Simulation summary

the reaction MoBr* + H* → Mo* + HBr* on Si-terminated hexagonal MoSi2(10-11)
functional: harmonic transition-state theory on RPBE//rev-vdW-DF2
remark: the saddle is mainly another motion than the bond's breaking
log10 of the forward rate constant in s⁻¹ (200 °C, per site at unit coverages): -10.6
log10 of the forward rate constant in s⁻¹ (300 °C, per site at unit coverages): -6.2
log10 of the forward rate constant in s⁻¹ (400 °C, per site at unit coverages): -3.2
log10 of the backward rate constant in s⁻¹ (300 °C, per site at unit coverages): 12.2

the reaction Zr(C2H5)F3* → ZrF3* + C2H5* on Al-terminated D023-ZrAl3(110)
functional: harmonic transition-state theory on optB88-vdW//rev-vdW-DF2
remark: the same calculation in rev-vdW-DF2 missed its lab check on barriers
log10 of the forward rate constant in s⁻¹ (200 °C): 3.8
log10 of the forward rate constant in s⁻¹ (300 °C): 5.6
log10 of the forward rate constant in s⁻¹ (400 °C): 6.8
log10 of the backward rate constant in s⁻¹ (300 °C, per site at unit coverages): 8.8

the reaction dmap* → CH3CHCH2N(CH3)CH3* + O* on Al-terminated Ni2Al3(10-11), dmap: 1-dimethylamino-2-propoxide
functional: harmonic transition-state theory on r2SCAN+rVV10//rev-vdW-DF2
remark: the same calculation in rev-vdW-DF2 missed its lab check on barriers
log10 of the forward rate constant in s⁻¹ (200 °C): 1.0
log10 of the forward rate constant in s⁻¹ (300 °C): 3.2
log10 of the forward rate constant in s⁻¹ (400 °C): 4.8
log10 of the backward rate constant in s⁻¹ (300 °C, per site at unit coverages): -12.2

reaction SiH3Cl* → SiH3* + Cl* on Si-terminated PtSi(011) (axes b < a < c) precovered with 3.8 CH2CHCH2 per nm², 1.58 nm² cell
functional: harmonic transition-state theory on r2SCAN+rVV10//rev-vdW-DF2
remark: the same calculation in rev-vdW-DF2 missed its lab check on clean surfaces' barriers; the barrier may be too high, as the path starts above the reactants' lowest state
log10 of the forward rate constant in s⁻¹ (200 °C): -1.5
log10 of the forward rate constant in s⁻¹ (300 °C): 0.7
log10 of the forward rate constant in s⁻¹ (400 °C): 2.3
log10 of the backward rate constant in s⁻¹ (300 °C, per site at unit coverages): -4.4
log10 of the reaction probability per collision from the gas (300 °C, if the layer doesn't block it): -11.3

the reaction CH3OH* → CH2OH* + H* on Mo(321) precovered with 2.4 (Cp) per nm², 1.67 nm² cell
functional: harmonic transition-state theory on rev-vdW-DF2
remark: this method missed its lab check on clean surfaces' barriers; the layer has a lower arrangement that the search missed
log10 of the forward rate constant in s⁻¹ (200 °C): 5.7
log10 of the forward rate constant in s⁻¹ (300 °C): 6.8
log10 of the forward rate constant in s⁻¹ (400 °C): 7.6
log10 of the backward rate constant in s⁻¹ (300 °C, per site at unit coverages): 3.6

Si<sub>2</sub>Cl<sub>6</sub>(ads) → SiCl<sub>2</sub>SiCl<sub>3</sub>(ads) + Cl(ads) on Si-terminated TaSi<sub>2</sub>(10-12), CH<sub>3</sub>-precovered at 6.5 nm⁻², 1.53 nm² cell
functional: harmonic transition-state theory on r2SCAN+rVV10//rev-vdW-DF2
remark: the same calculation in rev-vdW-DF2 missed its lab check on clean surfaces' barriers; the surface itself rearranges; the barrier may be too low, as DFT didn't follow the whole path; may be too fast, as any rise to the separated fragments isn't counted
log10 of the forward rate constant in s⁻¹ (200 °C): 4.2
log10 of the forward rate constant in s⁻¹ (300 °C): 5.8
log10 of the forward rate constant in s⁻¹ (400 °C): 6.9
log10 of the reaction probability per collision from the gas (300 °C, if the layer doesn't block it): -6.7

reaction SiH(CH<sub>3</sub>)<sub>3</sub>* → Si(CH<sub>3</sub>)<sub>3</sub>* + H* on Ir(111) precovered with 1.9 hfac per nm², 1.61 nm² cell, hfac: hexafluoroacetylacetonate
functional: harmonic transition-state theory on optB88-vdW//rev-vdW-DF2
remark: the same calculation in rev-vdW-DF2 missed its lab check on clean surfaces' barriers; may be too fast, as any rise to the separated fragments isn't counted
log10 of the forward rate constant in s⁻¹ (200 °C): 11.6
log10 of the forward rate constant in s⁻¹ (300 °C): 11.7
log10 of the forward rate constant in s⁻¹ (400 °C): 11.7

step CH<sub>2</sub>NH<sub>2</sub>* → CH<sub>2</sub>* + NH<sub>2</sub>* on the θ phase of CuAl<sub>2</sub>, (101) facet, Al/Cu-terminated
functional: harmonic transition-state theory on rev-vdW-DF2
remark: this method missed its lab check on barriers
log10 of the forward rate constant in s⁻¹ (200 °C): 1.2
log10 of the forward rate constant in s⁻¹ (300 °C): 3.4
log10 of the forward rate constant in s⁻¹ (400 °C): 5.1
log10 of the backward rate constant in s⁻¹ (300 °C, per site at unit coverages): -1.4

Rh(CH<sub>2</sub>CHCH<sub>2</sub>)<sub>3</sub>* → Rh(CH<sub>2</sub>CHCH<sub>2</sub>)<sub>2</sub>(CH<sub>2</sub>CHCH)* + H* on Rh(211) precovered with 7.9 O/nm², 1.78 nm² cell
functional: harmonic transition-state theory on RPBE//rev-vdW-DF2
remark: may be too fast, as any rise to the separated fragments isn't counted; the reactant is unbound in this method, so this means little
log10 of the forward rate constant in s⁻¹ (200 °C): 9.0
log10 of the forward rate constant in s⁻¹ (300 °C): 9.6
log10 of the forward rate constant in s⁻¹ (400 °C): 10.1

reaction Ta(HN(CH3)2)(N(CH3)2)4N* → Ta(N(CH3)2)4N* + HN(CH3)2* on N-terminated ε-TaN(10-11)
functional: harmonic transition-state theory on RPBE//rev-vdW-DF2
log10 of the forward rate constant in s⁻¹ (200 °C): 12.1
log10 of the forward rate constant in s⁻¹ (300 °C): 12.2
log10 of the forward rate constant in s⁻¹ (400 °C): 12.3

SiH<sub>3</sub>Cl* → SiH<sub>2</sub>Cl* + H* on O-precovered, Si-terminated Mo<sub>3</sub>Si(110) (17.0 O/nm²), 1.35 nm² cell
functional: harmonic transition-state theory on optB88-vdW//rev-vdW-DF2
remark: the same calculation in rev-vdW-DF2 missed its lab check on clean surfaces' barriers; the surface itself rearranges; the layer rearranges into a lower form than its reference; it may split as it lands; the layer has a lower arrangement that the search missed; counts from the reactant's rearranged layer; the top may be too high, as its layer is in a higher form than the reactant's; the search may have missed a lower arrangement of the layer; may include a further rebuilding of the surface; only an estimate, as no saddle converged
log10 of the forward rate constant in s⁻¹ (200 °C): -34.7
log10 of the forward rate constant in s⁻¹ (300 °C): -26.7
log10 of the forward rate constant in s⁻¹ (400 °C): -21.1

Hf(NH)I<sub>3</sub>(a) → HfI<sub>3</sub>(a) + NH(a), HfN(100), Hf/N termination
functional: harmonic transition-state theory on optB88-vdW//rev-vdW-DF2
remark: the same calculation in rev-vdW-DF2 missed its lab check on barriers; no saddle was found on the path
log10 of the forward rate constant in s⁻¹ (200 °C): -12.3
log10 of the forward rate constant in s⁻¹ (300 °C): -7.7
log10 of the forward rate constant in s⁻¹ (400 °C): -4.5
log10 of the backward rate constant in s⁻¹ (300 °C, per site at unit coverages): 10.5

the reaction RuH2(PF3)4* → RuH(PF3)4* + H* on Al-terminated RuAl(100) precovered with 14.9 Al per nm², 1.61 nm² cell
functional: harmonic transition-state theory on rev-vdW-DF2
remark: this method missed its lab check on clean surfaces' barriers; the layer is metastable; may be too fast, as any rise to the separated fragments isn't counted
log10 of the forward rate constant in s⁻¹ (200 °C): 11.5
log10 of the forward rate constant in s⁻¹ (300 °C): 11.8
log10 of the forward rate constant in s⁻¹ (400 °C): 12.0
log10 of the reaction probability per collision from the gas (300 °C): -1.0

Si<sub>3</sub>H<sub>8</sub>* → SiH<sub>3</sub>SiHSiH<sub>3</sub>* + H* step on a CoSi(100) slab with Co/Si termination and 3.2 Me-amd per nm² already adsorbed, 1.56 nm² cell, Me-amd: N,N'-dimethylacetamidinate
functional: harmonic transition-state theory on r2SCAN+rVV10//rev-vdW-DF2
remark: the same calculation in rev-vdW-DF2 missed its lab check on clean surfaces' barriers; it may split as it lands; the layer has a lower arrangement that the search missed; the barrier may be far too high, as the path may not begin at the reactant's lowest pose; the slab's lower magnetic state isn't used
log10 of the forward rate constant in s⁻¹ (200 °C): 3.5
log10 of the forward rate constant in s⁻¹ (300 °C): 4.8
log10 of the forward rate constant in s⁻¹ (400 °C): 5.7

the reaction SiIOC(CH3)(CHC(CH3)(O))* → acac* + SiI* on Ni/Si-terminated NiSi(010) (axes b < a < c), acac: acetylacetonate
functional: harmonic transition-state theory on RPBE//rev-vdW-DF2
log10 of the forward rate constant in s⁻¹ (200 °C): 12.5
log10 of the forward rate constant in s⁻¹ (300 °C): 12.6
log10 of the forward rate constant in s⁻¹ (400 °C): 12.6
log10 of the backward rate constant in s⁻¹ (300 °C, per site at unit coverages): 7.6

Ru(CO)<sub>5</sub>* → Ru(CO)<sub>4</sub>* + CO* on Ru(0001) precovered with 10.1 O atoms/nm², 1.59 nm² cell
functional: harmonic transition-state theory on optB88-vdW//rev-vdW-DF2
remark: the same calculation in rev-vdW-DF2 missed its lab check on clean surfaces' barriers; an adsorbed state may be short-lived; may be too fast, as any rise to the separated fragments isn't counted
log10 of the forward rate constant in s⁻¹ (200 °C): 12.6
log10 of the forward rate constant in s⁻¹ (300 °C): 12.6
log10 of the forward rate constant in s⁻¹ (400 °C): 12.6

Si<sub>3</sub>H<sub>8</sub>* → SiH<sub>3</sub>SiHSiH<sub>3</sub>* + H* on Cl-precovered, Si-terminated NbSi<sub>2</sub>(10-12) (9.1 Cl/nm²), 1.53 nm² cell
functional: harmonic transition-state theory on r2SCAN+rVV10//rev-vdW-DF2
remark: the same calculation in rev-vdW-DF2 missed its lab check on clean surfaces' barriers; the surface itself rearranges; an adsorbed state may be short-lived; it may split as it lands; the layer has a lower arrangement that the search missed; the barrier may be too high, as the path starts above the reactants' lowest state; the layer rearranges into a higher form than its reference, and a lower one may exist; the search may have missed a lower arrangement of the layer; may include a further rebuilding of the surface
log10 of the forward rate constant in s⁻¹ (200 °C): -10.8
log10 of the forward rate constant in s⁻¹ (300 °C): -6.9
log10 of the forward rate constant in s⁻¹ (400 °C): -4.1

surface reaction CH<sub>2</sub>NH<sub>2</sub>* → CH<sub>2</sub>* + NH<sub>2</sub>* on η2 CuAl(001) (Al/Cu termination, b < c < a setting)
functional: harmonic transition-state theory on RPBE//rev-vdW-DF2
log10 of the forward rate constant in s⁻¹ (200 °C): -0.3
log10 of the forward rate constant in s⁻¹ (300 °C): 2.4
log10 of the forward rate constant in s⁻¹ (400 °C): 4.4
log10 of the backward rate constant in s⁻¹ (300 °C, per site at unit coverages): -2.3

step Co(CH<sub>3</sub>N(CH<sub>3</sub>)CH<sub>2</sub>CHN(CH<sub>3</sub>)CH<sub>3</sub>)Cl<sub>2</sub>* → CoCl<sub>2</sub>* + CH<sub>3</sub>N(CH<sub>3</sub>)CH<sub>2</sub>CHN(CH<sub>3</sub>)CH<sub>3</sub>* on the Co/Si-terminated CoSi<sub>2</sub>(110) surface
functional: harmonic transition-state theory on RPBE//rev-vdW-DF2
remark: the barrier may be too low, as DFT didn't follow the whole path
log10 of the forward rate constant in s⁻¹ (200 °C): 11.0
log10 of the forward rate constant in s⁻¹ (300 °C): 11.4
log10 of the forward rate constant in s⁻¹ (400 °C): 11.7
log10 of the backward rate constant in s⁻¹ (300 °C, per site at unit coverages): 2.9

reaction Si3H8* → SiH3SiH2* + SiH3* on Si-terminated C54-TiSi2(111) precovered with 3.9 (Cp) per nm², 1.82 nm² cell
functional: harmonic transition-state theory on r2SCAN+rVV10//rev-vdW-DF2
remark: the same calculation in rev-vdW-DF2 missed its lab check on clean surfaces' barriers; it may split as it lands; the layer has a lower arrangement that the search missed; the saddle has no imaginary mode on a rigid slab; the layer rearranges into a higher form than its reference, and a lower one may exist; DFT didn't follow the whole path
log10 of the forward rate constant in s⁻¹ (200 °C): -16.7
log10 of the forward rate constant in s⁻¹ (300 °C): -12.1
log10 of the forward rate constant in s⁻¹ (400 °C): -8.9

the reaction Hf(CH3)2* + H* → Hf(CH3)* + CH4* on Si-terminated HfSi(210) (axes b < c < a)
functional: harmonic transition-state theory on r2SCAN+rVV10//rev-vdW-DF2
remark: the same calculation in rev-vdW-DF2 missed its lab check on barriers; the saddle is only one stage's, and another may be higher; a lower minimum lies just before the saddle; DFT didn't follow the whole path
log10 of the forward rate constant in s⁻¹ (200 °C, per site at unit coverages): 2.0
log10 of the forward rate constant in s⁻¹ (300 °C, per site at unit coverages): 4.0
log10 of the forward rate constant in s⁻¹ (400 °C, per site at unit coverages): 5.3

CH<sub>3</sub>N(CH<sub>2</sub>)CH<sub>2</sub>(ads) → CH<sub>3</sub>N(CH)CH<sub>2</sub>(ads) + H(ads) on Al-terminated NiAl(100)
functional: harmonic transition-state theory on RPBE//rev-vdW-DF2
log10 of the forward rate constant in s⁻¹ (200 °C): 4.5
log10 of the forward rate constant in s⁻¹ (300 °C): 6.2
log10 of the forward rate constant in s⁻¹ (400 °C): 7.4
log10 of the backward rate constant in s⁻¹ (300 °C, per site at unit coverages): 5.2